bcc Ta, gallium substitutional (Ga_Ta); RPBE (remark: the same calculation in PBEsol missed its lab check); relaxation volume -2.4 Å³; slope of the formation energy with tensile biaxial strain in the (110) plane 27 meV/%; slope of the formation energy with tensile strain under uniaxial stress along [100] 7 meV/%
α-quartz SiO2 (space group P3_221), zirconium–tin defect pair (Zr_Si–Sn_Si), energetically preferred configuration in each charge state; DD-r2SCAN (remark: the pair may not be bound; not checked against measurements); relaxation volume (charge 0) 35.7 Å³; slope of the formation energy with tensile biaxial strain in the (001) plane (charge 0) -155 meV/%; slope of the formation energy with tensile strain under uniaxial stress along [100] (charge 0, minimum over orientations) -102 meV/%; slope of the formation energy with tensile strain under uniaxial stress along [100] (charge 0, maximum over orientations) -24 meV/%
Ni5Al3 (space group Cmmm), vacancy–oxygen defect pair (V_Ni–O_i), Ni(2a) vacancy, setting with a < b; r²SCAN; relaxation volume (192-site supercell) 4.7 Å³; distance from the defect atom to the nearest Al atom 1.86 Å; distance from the O defect atom to the center of the vacant site 1.62 Å; Bader charge of the O defect atom -1.65 e
wurtzite AlN, silicon–scandium defect pair (Si_Al–Sc_Al), energetically preferred configuration in each charge state; DD-r2SCAN (remark: not checked against measurements); relaxation volume (charge -1, Fermi level at the valence band top) 8.8 Å³; relaxation volume (charge -1, Fermi level at the conduction band bottom) 1.8 Å³; slope of the formation energy with tensile biaxial strain in the (001) plane (charge -1, Fermi level at the valence band top) -276 meV/%; slope of the formation energy with tensile strain under uniaxial stress along [100] (charge -1, Fermi level at the valence band top, minimum over orientations) -121 meV/%; slope of the formation energy with tensile strain under uniaxial stress along [100] (charge -1, Fermi level at the valence band top, maximum over orientations) -78 meV/%
β-Ga2O3, vacancy–sulfur defect pair (V_O–S_O), energetically preferred configuration in each charge state; DD-r2SCAN (remark: not checked against measurements); relaxation volume (charge +2, Fermi level at the valence band top) 15.3 Å³; relaxation volume (charge +2, Fermi level at the conduction band bottom) 29.7 Å³; slope of the formation energy with tensile biaxial strain in the (001) plane (charge +2, Fermi level at the valence band top) -153 meV/%; slope of the formation energy with tensile strain under uniaxial stress along [100] (charge +2, Fermi level at the valence band top) 15 meV/%
zircon-type HfSiO4, arsenic in an interstitial position (As_i), lowest-energy structure on the migration pathway; PBEsol (remark: a rival form or path lies close; not checked against measurements); relaxation volume (charge +3, Fermi level at the valence band top) 17.1 Å³; relaxation volume (charge +3, Fermi level at the conduction band bottom) 28.1 Å³
HfZrO4 (space group Pc), tantalum–nitrogen defect pair (Ta_Hf–N_O), ordered alloy, lowest-energy configuration for each charge state; DD-r2SCAN (remark: not checked against measurements); relaxation volume (charge 0) -1.6 Å³; slope of the formation energy with tensile biaxial strain in the (001) plane (charge 0) 39 meV/%; slope of the formation energy with tensile strain under uniaxial stress along [100] (charge 0) 10 meV/%
diamond-cubic Ge, oxygen–sulfur defect pair (O_i–S_Ge), energetically preferred configuration in each charge state; HSE06; relaxation volume (charge +1, Fermi level at the valence band top) 17.9 Å³; relaxation volume (charge +1, Fermi level at the conduction band bottom) 26.1 Å³; slope of the formation energy with tensile biaxial strain in the (001) plane (charge +1, Fermi level at the valence band top, minimum over orientations) -117 meV/%; slope of the formation energy with tensile biaxial strain in the (001) plane (charge +1, Fermi level at the valence band top, maximum over orientations) -99 meV/%; slope of the formation energy with tensile strain under uniaxial stress along [110] (charge +1, Fermi level at the valence band top, minimum over orientations) -135 meV/%; slope of the formation energy with tensile strain under uniaxial stress along [110] (charge +1, Fermi level at the valence band top, maximum over orientations) 21 meV/%
baddeleyite (ZrO2), silicon–niobium defect pair (Si_Zr–Nb_Zr), energetically preferred configuration in each charge state; DD-r2SCAN (remark: not checked against measurements); relaxation volume (charge -1, Fermi level at the valence band top) 4.3 Å³; relaxation volume (charge -1, Fermi level at the conduction band bottom) 4.0 Å³
α-Al2O3, nitrogen–germanium defect pair (N_O–Ge_Al), energetically preferred configuration in each charge state; r²SCAN (remark: the pair may not be bound; not checked against measurements); relaxation volume (charge -2, Fermi level at the valence band top) 16.3 Å³; relaxation volume (charge -2, Fermi level at the conduction band bottom) 0.4 Å³; slope of the formation energy with tensile biaxial strain in the (001) plane (charge -2, Fermi level at the valence band top) -683 meV/%; slope of the formation energy with tensile strain under uniaxial stress along [100] (charge -2, Fermi level at the valence band top, minimum over orientations) -259 meV/%; slope of the formation energy with tensile strain under uniaxial stress along [100] (charge -2, Fermi level at the valence band top, maximum over orientations) -224 meV/%
C (space group Fd-3m), tin–beryllium defect pair (Sn_C–Be_C), energetically preferred configuration in each charge state; DD-r2SCAN; relaxation volume (charge -1, Fermi level at the valence band top) 18.0 Å³; relaxation volume (charge -1, Fermi level at the conduction band bottom) 17.2 Å³; slope of the formation energy with tensile biaxial strain in the (001) plane (charge -1, Fermi level at the valence band top) -942 meV/%; slope of the formation energy with tensile strain under uniaxial stress along [110] (charge -1, Fermi level at the valence band top, minimum over orientations) -535 meV/%; slope of the formation energy with tensile strain under uniaxial stress along [110] (charge -1, Fermi level at the valence band top, maximum over orientations) -397 meV/%
wurtzite GaN (space group P6_3mc), iron–arsenic defect pair (Fe_Ga–As_N), energetically preferred configuration in each charge state; DD-r2SCAN (remark: not checked against measurements); relaxation volume (charge +1, Fermi level at the valence band top) 15.8 Å³; relaxation volume (charge +1, Fermi level at the conduction band bottom) 21.8 Å³; slope of the formation energy with tensile biaxial strain in the (001) plane (charge +1, Fermi level at the valence band top) -452 meV/%; slope of the formation energy with tensile strain under uniaxial stress along [100] (charge +1, Fermi level at the valence band top) -152 meV/%
zinc-blende ZnS, vanadium incorporated on the zinc sublattice, energetically preferred configuration in each charge state; DD-r2SCAN (remark: not checked against measurements); relaxation volume (charge 0) 5.7 Å³; slope of the formation energy with tensile biaxial strain in the (001) plane (charge 0) -23 meV/%; slope of the formation energy with tensile strain under uniaxial stress along [110] (charge 0, minimum over orientations) -20 meV/%; slope of the formation energy with tensile strain under uniaxial stress along [110] (charge 0, maximum over orientations) -3 meV/%
ScSi (space group Cmcm), interstitial C next to a vacancy of Sc; r²SCAN (remark: only metastable, as the same atoms are lower as a pair; another form has nearly the same energy); relaxation volume (192-site supercell) 1.6 Å³; distance from the defect atom to the nearest Si atom 1.96 Å; distance from the C defect atom to the center of the vacant site 2.05 Å; Bader charge of the C defect atom -2.19 e
wurtzite ZnO, tellurium incorporated on the oxygen sublattice (Te_O), energetically preferred configuration in each charge state; r²SCAN (remark: not checked against measurements); relaxation volume (charge +1, Fermi level at the valence band top) 22.3 Å³; relaxation volume (charge +1, Fermi level at the conduction band bottom) 23.9 Å³; slope of the formation energy with tensile biaxial strain in the (001) plane (charge +1, Fermi level at the valence band top) -224 meV/%; slope of the formation energy with tensile strain under uniaxial stress along [100] (charge +1, Fermi level at the valence band top) -59 meV/%
4H-SiC, fluorine–scandium defect pair (F_i–Sc_Si), energetically preferred configuration in each charge state; DD-r2SCAN (remark: not checked against measurements); relaxation volume (charge +1, Fermi level at the valence band top) 18.6 Å³; relaxation volume (charge +1, Fermi level at the conduction band bottom) 19.1 Å³; slope of the formation energy with tensile biaxial strain in the (001) plane (charge +1, Fermi level at the valence band top) -447 meV/%; slope of the formation energy with tensile strain under uniaxial stress along [100] (charge +1, Fermi level at the valence band top, minimum over orientations) -183 meV/%; slope of the formation energy with tensile strain under uniaxial stress along [100] (charge +1, Fermi level at the valence band top, maximum over orientations) -169 meV/%